Simulation summary

Task: estimate the r2SCAN+rVV10 result for a C atom (in C4CrO4; bonded to O and Cr, and to 2 Rh of the surface) of reacted Cr(CO)6 (split into C4CrO4 (on Rh) and 2 × CO (on Rh)) on clean Rh(111) (surface coverage 1.01 nm⁻²) (remark: other products may be lower).
Answer: bond length C-O 1.21 Å, bond length C-Cr 1.92 Å, shortest bond length C-Rh (to the surface) 2.08 Å, longest bond length C-Rh (to the surface) 2.54 Å and height above the adsorbate-free surface's top heavy atom 1.8 Å

Task: estimate the r2SCAN+rVV10 result for a C atom (bonded to O and Mo; one of 5 alike) of intact adsorbed Mo(CO)6 on bare GaN (10-10) substrate (surface coverage 1.01 nm⁻²).
Answer: bond length C-O 1.17 Å, bond length C-Mo 2.00 Å and height above the adsorbate-free surface's top heavy atom 2.2 Å

Q: What does r2SCAN+rVV10 give for a C atom (in C12H10Co2O6; bonded to O, C and 2 Co) of reacted dicobalt hexacarbonyl tert-butylacetylene (rearranged) on HfO2(-111) (monoclinic, clean surface) (surface coverage 0.76 nm⁻²) (remark: other products may be lower)?
A: The bond length C-O is 1.25 Å, the bond length C-C is 1.44 Å, the shortest bond length C-Co is 2.00 Å, the longest bond length C-Co is 2.19 Å and the height above the adsorbate-free surface's top heavy atom is 1.8 Å.

Task: estimate the RPBE at r2SCAN's lattice result for C on O's site next to Y on Zr's site in monoclinic ZrO2 in P21/c (charge -1, at a 4-fold site of O, C1 symmetry).
Answer: bond length C-O (at the defect) 1.561 Å

Task: estimate the r2SCAN+rVV10 result for a C atom (bonded to O and 2 C) of intact adsorbed acetylacetone (enol) on hydroxylated hexagonal La2O3(0001) (10.0 OH/nm²) (surface coverage 0.83 nm⁻²) (remark: one of several forms of this termination; the surface is metastable, as it has a lower form; at best metastable, as a reacted form is lower; a bond of the surface opens).
Answer: bond length C-O 1.31 Å, shortest bond length C-C 1.37 Å, longest bond length C-C 1.51 Å and height above the adsorbate-free surface's top heavy atom 1.3 Å

Q: What does r2SCAN+rVV10 give for a C atom (in CO; bonded to O, and to 3 Pt of the surface; one of 2 alike) of the adsorbed product of the step W(CO)5* → W(CO)4* + CO* (earlier: W(CO)6 dissociates at its bond to CO) on clean Pt(111) (surface coverage 0.94 nm⁻²) (remark: the program warned about the relaxation's electronic state; the product may have lower forms)?
A: The bond length C-O is 1.18 Å, the shortest bond length C-Pt (to the surface) is 2.08 Å, the longest bond length C-Pt (to the surface) is 2.10 Å and the height above the adsorbate-free surface's top heavy atom is 1.4 Å.

Task: estimate the PBEsol at r2SCAN's lattice result for a C_O-Y_Zr pair in HfZrO4 (HZO) in No. 7 (polar ortho. phase, Hf and Zr (001) planes stacked alternately, O site of coordination number 4, net charge -1, C1 defect symmetry).
Answer: bond length C-O (at the defect) 1.556 Å